Calculated properties

| compound | symmetry | case | theory | remark | result |
|---|---|---|---|---|---|
| Zr2MoN3 | C2/m | - | DFT-PBEsol | without LO-TO splitting | highest Γ-point phonon frequency 645 cm^-1 |
| Cd4ZnSeTe4 | I-4m2 | neutral Te-on-Cd antisite (next to 2 Se and 2 Te), 30-atom cell, from the pure elements | DFT-PBEsol | - | defect formation enthalpy ΔH<sub>f</sub> 2.61 eV |
| orthorhombic FrLi<sub>2</sub>P | Pmmn | - | PET-MAD-S 1.6 (machine-learned potential) | - | bulk modulus B<sub>0</sub> 23 GPa |
| Nb2FeGa3 | P63/mmc | (10-10) surface, 13.1 Å film | HISS | - | magnetic moment per atom 0.41 μB per atom |
| tetragonal PtNi<sub>12</sub>Sb<sub>3</sub> | P4/mmm | substitutional cobalt impurity at the nickel site (site 5 of 5), 8.33% Co | DFT-r2SCAN | - | near-E<sub>F</sub> spin polarization -33.69 %; cell spin magnetic moment 3.629 μB; highest spin magnetic moment among all atomic sites 1.313 μB |
| monoclinic ZrTiCoNiGe<sub>2</sub> | Pm | - | DFT-HSE06 | - | N(E) within ~0.4 eV of E<sub>F</sub> 0.433 states/eV per atom; enthalpy of mixing ΔH<sub>mix</sub> from the Pmc21 end members Zr<sub>2</sub>CoNiGe<sub>2</sub> and Ti<sub>2</sub>CoNiGe<sub>2</sub> 17.40 meV/atom |
| monoclinic Ti<sub>5</sub>Ta<sub>3</sub>C<sub>4</sub> | Cm | substitutional silicon impurity at the carbon site (next to 2 Ta and 4 Ti), 1 in 8 | DFT-HSE06 | doubtful: it includes the strain energy of another functional's geometry | substitution energy E<sub>sub</sub> 3.59 eV |
| tetragonal MgTiIrPt (100) surface | I-4m2 | 8.3 Å film | r2SCAN+SOC | doubtful: it includes the strain energy of another functional's geometry | E<sub>surf</sub> 2.11 J m-2 |
| FeB-type LaSi | Pnma | - | DFT-r2SCAN | - | N(E) within ~0.2 eV of E<sub>F</sub> 0.815 states/eV per atom |
| monoclinic Y<sub>2</sub>GaSnGe | P2<sub>1</sub>/m | substitutional aluminum impurity at the gallium site, 1 in 6 | DFT (LDA) | doubtful: it includes the strain energy of another functional's geometry | substitution energy E<sub>sub</sub> 0.41 eV |
| monoclinic InSbTe<sub>2</sub>S | Cm | - | SCAN+rVV10 | - | volume per atom 29.6 Å3/atom |
| orthorhombic Ta<sub>2</sub>WMoS<sub>8</sub> | Imm2 | substitutional arsenic impurity at the sulfur site (site 4 of 4), 1 in 16 | r2SCAN+D3(BJ) | - | substitution energy E<sub>sub</sub> 2.06 eV |
| SrRuAgP | P4/nmm | (100) surface, 7.9 Å film | DFT-PBEsol | - | N(E) within ~0.2 eV of E<sub>F</sub> 0.633 states/eV per atom |
| rhombohedral SrAg<sub>2</sub>Zn | R3m | - | SevenNet-l3i5 (machine-learned potential) | - | bulk modulus B<sub>0</sub> 44 GPa |
| orthorhombic Y<sub>7</sub>Ni<sub>2</sub>Te<sub>2</sub> | Imm2 | - | r2SCAN+rVV10 | doubtful: it includes the strain energy of another functional's geometry | E<sub>form</sub> -0.76 eV atom⁻¹ |
| Ba2O | P4/nmm | (100) surface, 10.1 Å film | PET-MAD-S 1.6 (machine-learned potential) | - | E<sub>surf</sub> 0.26 J m-2 |
| orthorhombic Hf<sub>10</sub>MoGe<sub>5</sub> | Amm2 | far pair | DFT-r2SCAN | - | N(E) within ~0.4 eV of E<sub>F</sub> 0.625 states/eV per atom |
| rock-salt ScN | Fm-3m | neutral vacancy on the nitrogen sublattice, 32-atom cell, N-rich | TPSS | doubtful: it includes the strain energy of another functional's geometry | defect formation enthalpy ΔH<sub>f</sub> 3.57 eV |
| orthorhombic Ge<sub>3</sub>Si | Pmc2<sub>1</sub> | neutral vacancy on the silicon sublattice, 32-atom cell, Ge-rich | DFT-r2SCAN | - | defect formation enthalpy ΔH<sub>f</sub> 2.94 eV |
| monoclinic AsS<sub>2</sub> | P2<sub>1</sub> | substitutional tellurium impurity at the sulfur site (site 6 of 8), 6.25% Te | HSE06+D3(BJ) | - | calculated maximum gap around the Fermi energy 1.794 eV; calculated energy gap between occupied and unoccupied states 1.794 eV |
| rhombohedral Pt<sub>2</sub>Ag<sub>3</sub> (10-11) surface | R-3m | 7.2 Å film | optB88-vdW | - | workfunction 5.01 eV |
| BaScB2O6 | R-3 | neutral Sc-on-Ba antisite, 40-atom cell | DFT-HSE06 | - | N(E) within ~0.4 eV of E<sub>F</sub> 0.434 states/eV per atom |
| Y2OS2 | P21/c | Se substituting for S (5-fold site), 1 in 16 | DFT-r2SCAN | - | lattice parameter a 8.317 angstrom; lattice constant b 6.901 angstrom; lattice parameter c 6.874 angstrom; average distance from the dopant site to its 5 nearest neighbors 2.880 angstrom; change in average atomic volume 0.722 % |
| Ni2AuSn | I4/mmm | (101) surface, 8.8 Å film | DFT-HSE06 | doubtful: it includes the strain energy of another functional's geometry | E<sub>surf</sub> 1.15 J m-2 |